Simulation summary

1. the reaction N2H4* + O* → NH2NH* + OH* on Ru(10-15) precovered with 8.9 O per nm², 1.35 nm² cell: harmonic transition-state theory on optB88-vdW//rev-vdW-DF2 (remark: the same calculation in rev-vdW-DF2 missed its lab check on clean surfaces' barriers; the layer rearranges into a higher form than its reference, and a lower one may exist; the search may have missed a lower arrangement of the layer) log10 of the forward rate constant in s⁻¹ (200 °C, per site at unit coverages) 9.6, log10 of the forward rate constant in s⁻¹ (300 °C, per site at unit coverages) 10.1, log10 of the forward rate constant in s⁻¹ (400 °C, per site at unit coverages) 10.5, log10 of the backward rate constant in s⁻¹ (300 °C, per site at unit coverages) 10.1
2. the reaction Co(iPr-dad)2* → Co(iPr-dad)* + iPr-dad* on Si-terminated CoSi2(111) precovered with 16.1 Si per nm², 1.49 nm² cell, iPr-dad: 1,4-diisopropyl-1,4-diazabutadiene: harmonic transition-state theory on RPBE//rev-vdW-DF2 (remark: the surface itself rearranges; only an estimate, as no saddle converged; may be too fast, as any rise to the separated fragments isn't counted; the reactant is unbound in this method, so this means little) log10 of the forward rate constant in s⁻¹ (200 °C) -9.0, log10 of the forward rate constant in s⁻¹ (300 °C) -5.3, log10 of the forward rate constant in s⁻¹ (400 °C) -2.6
3. CH3CHCH* → CH2CHCH* + H* on η2-CuAl(001) (Al/Cu-terminated, axis convention b < c < a): harmonic transition-state theory on RPBE//rev-vdW-DF2 log10 of the forward rate constant in s⁻¹ (200 °C) 1.1, log10 of the forward rate constant in s⁻¹ (300 °C) 3.0, log10 of the forward rate constant in s⁻¹ (400 °C) 4.4, log10 of the backward rate constant in s⁻¹ (300 °C, per site at unit coverages) 3.6
4. CO* → C* + O* on I-precovered Mo(110) (6.2 I atoms/nm²), slab area 1.12 × 10⁻¹⁴ cm² per cell: harmonic transition-state theory on r²SCAN+rVV10//rev-vdW-DF2 (remark: the same calculation in rev-vdW-DF2 missed its lab check on clean surfaces' barriers; the barrier may be too high, as the path starts above the reactants' lowest state) log10 of the forward rate constant in s⁻¹ (200 °C) -0.7, log10 of the forward rate constant in s⁻¹ (300 °C) 1.5, log10 of the forward rate constant in s⁻¹ (400 °C) 3.1, log10 of the backward rate constant in s⁻¹ (300 °C, per site at unit coverages) -10.8
5. *Pt(C2H5)F5 → *Pt(C2H4)F5 + *H over Pt(111): harmonic transition-state theory on r²SCAN+rVV10//rev-vdW-DF2 (remark: the same calculation in rev-vdW-DF2 missed its lab check on barriers; further bonds break past the saddle) log10 of the forward rate constant in s⁻¹ (200 °C) 3.9, log10 of the forward rate constant in s⁻¹ (300 °C) 5.3, log10 of the forward rate constant in s⁻¹ (400 °C) 6.4, log10 of the backward rate constant in s⁻¹ (300 °C, per site at unit coverages) 7.2
6. SiBrI3* → SiI3* + Br* on the Si-terminated (10-11) surface of hexagonal MoSi2: harmonic transition-state theory on RPBE//rev-vdW-DF2 (remark: the reactant is unbound in this method, so this means little) log10 of the forward rate constant in s⁻¹ (200 °C) 4.0, log10 of the forward rate constant in s⁻¹ (300 °C) 5.5, log10 of the forward rate constant in s⁻¹ (400 °C) 6.6
7. reaction Cu(iPr-amd)* → Cu* + iPr-amd* on Al-terminated θ-CuAl2(001) precovered with 5.5 C2H5 per nm², 1.83 nm² cell, iPr-amd: N,N'-diisopropylacetamidinate: harmonic transition-state theory on RPBE//rev-vdW-DF2 (remark: the surface itself rearranges; the layer rearranges into a higher form than its reference, and a lower one may exist; an adsorbed state may be short-lived; may be too fast, as any rise to the separated fragments isn't counted; the reactant is unbound in this method, so this means little) log10 of the forward rate constant in s⁻¹ (200 °C) 2.0, log10 of the forward rate constant in s⁻¹ (300 °C) 4.0, log10 of the forward rate constant in s⁻¹ (400 °C) 5.3
8. chlorine loss from adsorbed Ti(CH3)Cl (Ti(CH3)Cl* → Ti(CH3)* + Cl*) on the Si/Ti-terminated C54-TiSi2(131) slab with bulk axes a < b < c: harmonic transition-state theory on r²SCAN+rVV10//rev-vdW-DF2 (remark: the same calculation in rev-vdW-DF2 missed its lab check on barriers) log10 of the forward rate constant in s⁻¹ (200 °C) -2.6, log10 of the forward rate constant in s⁻¹ (300 °C) 0.1, log10 of the forward rate constant in s⁻¹ (400 °C) 2.0, log10 of the backward rate constant in s⁻¹ (300 °C, per site at unit coverages) 8.7
9. reaction Rh(EtCp)(chd)* → Rh(chd)* + (EtCp)* on Rh(211) precovered with 11.2 H per nm², 1.78 nm² cell, chd: 1,3-cyclohexadiene: harmonic transition-state theory on r²SCAN+rVV10//rev-vdW-DF2 (remark: the same calculation in rev-vdW-DF2 missed its lab check on clean surfaces' barriers; the saddle has no imaginary mode on a rigid slab; an earlier saddle may be higher; the slab's lower magnetic state isn't used; may be too fast, as any rise to the separated fragments isn't counted) log10 of the forward rate constant in s⁻¹ (200 °C) 11.4, log10 of the forward rate constant in s⁻¹ (300 °C) 11.7, log10 of the forward rate constant in s⁻¹ (400 °C) 11.9, log10 of the reaction probability per collision from the gas (300 °C, if the layer doesn't block it) 0.0
10. SiH2F2* dissociation to SiH2F* + F* on the Ti5Si3(0001) surface exposing both Si and Ti: harmonic transition-state theory on rev-vdW-DF2 (remark: this method missed its lab check on barriers; the program warned about an electronic state; the barrier may be too low, as DFT didn't follow the whole path) log10 of the forward rate constant in s⁻¹ (200 °C) 10.5, log10 of the forward rate constant in s⁻¹ (300 °C) 11.0, log10 of the forward rate constant in s⁻¹ (400 °C) 11.3, log10 of the backward rate constant in s⁻¹ (300 °C, per site at unit coverages) 1.6, log10 of the reaction probability per collision from the gas (300 °C) 0.0
11. the reaction Co(tmeda)Cl* + AlH3Cl* → CoH(tmeda)Cl* + AlH2Cl* on Al/Co-terminated CoAl(110), tmeda: tetramethylethylenediamine: harmonic transition-state theory on rev-vdW-DF2 (remark: this method missed its lab check on barriers; a lower minimum lies just before the saddle; only an estimate, as no saddle converged) log10 of the forward rate constant in s⁻¹ (200 °C, per site at unit coverages) 13.0, log10 of the forward rate constant in s⁻¹ (300 °C, per site at unit coverages) 13.1, log10 of the forward rate constant in s⁻¹ (400 °C, per site at unit coverages) 13.1
12. CH3NH2* dissociation to CH3* + NH2* on Ni2Al3(10-11)-Al: harmonic transition-state theory on r²SCAN+rVV10//rev-vdW-DF2 (remark: the same calculation in rev-vdW-DF2 missed its lab check on barriers) log10 of the forward rate constant in s⁻¹ (200 °C) -1.9, log10 of the forward rate constant in s⁻¹ (300 °C) 0.9, log10 of the forward rate constant in s⁻¹ (400 °C) 2.9, log10 of the backward rate constant in s⁻¹ (300 °C, per site at unit coverages) -14.9, log10 of the reaction probability per collision from the gas (300 °C) -3.9
13. reaction IrCp(CO)2* → IrCp(CO)* + CO* on Ir(111) precovered with 5.6 CO per nm², slab area 1.61 × 10⁻¹⁴ cm² per cell: harmonic transition-state theory on RPBE//rev-vdW-DF2 (remark: an adsorbate's ring lies on the surface, and has nearly left its metal; may be too fast, as any rise to the separated fragments isn't counted; the reactant is unbound in this method, so this means little) log10 of the forward rate constant in s⁻¹ (200 °C) 9.9, log10 of the forward rate constant in s⁻¹ (300 °C) 10.4, log10 of the forward rate constant in s⁻¹ (400 °C) 10.7
14. AlH2(CH3)* → AlH(CH3)* + H* on the Al-terminated NiAl(100) surface: harmonic transition-state theory on r²SCAN+rVV10//rev-vdW-DF2 (remark: the same calculation in rev-vdW-DF2 missed its lab check on barriers) log10 of the forward rate constant in s⁻¹ (200 °C) 8.6, log10 of the forward rate constant in s⁻¹ (300 °C) 9.4, log10 of the forward rate constant in s⁻¹ (400 °C) 10.0, log10 of the backward rate constant in s⁻¹ (300 °C, per site at unit coverages) 8.1, log10 of the reaction probability per collision from the gas (300 °C) 0.0
15. the reaction Zr(N(CH3)2)3(Cp)* + H* → Zr(N(CH3)2)2(Cp)* + HN(CH3)2* on Si-terminated ZrSi2(021) (axes c < a < b): harmonic transition-state theory on optB88-vdW//rev-vdW-DF2 (remark: the same calculation in rev-vdW-DF2 missed its lab check on barriers; the saddle is only one stage's, and another may be higher; DFT didn't follow the whole path) log10 of the forward rate constant in s⁻¹ (200 °C, per site at unit coverages) -3.8, log10 of the forward rate constant in s⁻¹ (300 °C, per site at unit coverages) -1.1, log10 of the forward rate constant in s⁻¹ (400 °C, per site at unit coverages) 0.8, log10 of the backward rate constant in s⁻¹ (300 °C, per site at unit coverages) -6.3
16. reaction Ru(Me-amd)2(CO)2* → Ru(Me-amd)(CO)2* + Me-amd* on Ru/Si-terminated CsCl-type RuSi(110), Me-amd: N,N'-dimethylacetamidinate: harmonic transition-state theory on optB88-vdW//rev-vdW-DF2 (remark: the same calculation in rev-vdW-DF2 missed its lab check on barriers; the path may rise further; only an estimate, as no saddle converged) log10 of the forward rate constant in s⁻¹ (200 °C) 7.4, log10 of the forward rate constant in s⁻¹ (300 °C) 8.2, log10 of the forward rate constant in s⁻¹ (400 °C) 8.8, log10 of the backward rate constant in s⁻¹ (300 °C, per site at unit coverages) -12.2, log10 of the reaction probability per collision from the gas (300 °C) -2.3
17. the reaction Al(CH3)2Cl* → Al(CH3)Cl* + CH3* on Al-terminated Al3Ti(110) precovered with 15.0 F per nm², 1.4 nm² cell: harmonic transition-state theory on RPBE//rev-vdW-DF2 (remark: the surface itself rearranges; the layer rearranges into a higher form than its reference, and a lower one may exist; the layer has a lower arrangement that the search missed; the barrier may be too high, as the path starts above the reactants' lowest state; may include a further rebuilding of the surface; may be too fast, as any rise to the separated fragments isn't counted) log10 of the forward rate constant in s⁻¹ (200 °C) -4.2, log10 of the forward rate constant in s⁻¹ (300 °C) -1.3, log10 of the forward rate constant in s⁻¹ (400 °C) 0.7
18. reaction Ru(dmbd)(CO)3* → Ru(dmbd)(CO)2* + CO* on Al-terminated RuAl(100) precovered with 1.2 dmbd per nm², 1.61 nm² cell, dmbd: 2,3-dimethylbutadiene: harmonic transition-state theory on optB88-vdW//rev-vdW-DF2 (remark: the same calculation in rev-vdW-DF2 missed its lab check on clean surfaces' barriers; the barrier may be far too high, as the path may not begin at the reactant's lowest pose; the saddle has no imaginary mode on a rigid slab; may be too fast, as any rise to the separated fragments isn't counted) log10 of the forward rate constant in s⁻¹ (200 °C) 0.8, log10 of the forward rate constant in s⁻¹ (300 °C) 2.6, log10 of the forward rate constant in s⁻¹ (400 °C) 3.8
19. reaction Hf(CH3O)(MeCp)2(CH3)(NH2)* + H* → Hf(CH3O)(MeCp)2(NH2)* + CH4* on Hf/N-terminated HfN(100): harmonic transition-state theory on optB88-vdW//rev-vdW-DF2 (remark: the same calculation in rev-vdW-DF2 missed its lab check on barriers; a lower path, on which other bonds change too, may exist; further bonds break past the saddle) log10 of the forward rate constant in s⁻¹ (200 °C, per site at unit coverages) -8.8, log10 of the forward rate constant in s⁻¹ (300 °C, per site at unit coverages) -5.0, log10 of the forward rate constant in s⁻¹ (400 °C, per site at unit coverages) -2.3, log10 of the backward rate constant in s⁻¹ (300 °C, per site at unit coverages) -11.7
20. SiHCl3* dissociation into SiCl3* and H* on Si-terminated NbSi2(10-12) with 9.1 preadsorbed Cl atoms per nm², slab area 1.53 × 10⁻¹⁴ cm² per cell: harmonic transition-state theory on optB88-vdW//rev-vdW-DF2 (remark: the same calculation in rev-vdW-DF2 missed its lab check on clean surfaces' barriers; the surface itself rearranges; the layer rearranges into a lower form than its reference; an adsorbed state may be short-lived; the layer has a lower arrangement that the search missed; counts from the reactant's rearranged layer; the top may be too high, as its layer is in a higher form than the reactant's; the search may have missed a lower arrangement of the layer; may include a further rebuilding of the surface; may be too fast, as any rise to the separated fragments isn't counted) log10 of the forward rate constant in s⁻¹ (200 °C) -7.2, log10 of the forward rate constant in s⁻¹ (300 °C) -3.8, log10 of the forward rate constant in s⁻¹ (400 °C) -1.4
21. surface reaction Al(CH3)3* + ZrBr4* → Al(CH3)3Br* + ZrBr3* on Al-terminated D0_23-ZrAl3(110): harmonic transition-state theory on r²SCAN+rVV10//rev-vdW-DF2 (remark: the same calculation in rev-vdW-DF2 missed its lab check on barriers; close to its periodic image, so may depend on the cell's size) log10 of the forward rate constant in s⁻¹ (200 °C, per site at unit coverages) -6.3, log10 of the forward rate constant in s⁻¹ (300 °C, per site at unit coverages) -2.9, log10 of the forward rate constant in s⁻¹ (400 °C, per site at unit coverages) -0.5, log10 of the backward rate constant in s⁻¹ (300 °C, per site at unit coverages) 5.8
22. surface step Co(CH2CHCH2)(CO)3(ads) → Co(CH2CHCH2)(CO)2(ads) + CO(ads) on Co/Si-terminated CoSi(100) with a preadsorbed H coverage of 15.4 nm⁻², slab area 1.56 × 10⁻¹⁴ cm² per cell: harmonic transition-state theory on r²SCAN+rVV10//rev-vdW-DF2 (remark: the same calculation in rev-vdW-DF2 missed its lab check on clean surfaces' barriers; an adsorbed state may be short-lived; the slab's lower magnetic state isn't used; may be too fast, as any rise to the separated fragments isn't counted) log10 of the forward rate constant in s⁻¹ (200 °C) 8.1, log10 of the forward rate constant in s⁻¹ (300 °C) 9.1, log10 of the forward rate constant in s⁻¹ (400 °C) 9.8
23. reaction Co(cyclo[CCHCHCHCH])(Cp)* → Co(Cp)* + cyclo[CCHCHCHCH]* on Co(0001): harmonic transition-state theory on rev-vdW-DF2 (remark: this method missed its lab check on barriers; an adsorbate's ring lies on the surface, and has nearly left its metal; the saddle has no imaginary mode on a rigid slab) log10 of the forward rate constant in s⁻¹ (200 °C) 4.9, log10 of the forward rate constant in s⁻¹ (300 °C) 6.3, log10 of the forward rate constant in s⁻¹ (400 °C) 7.4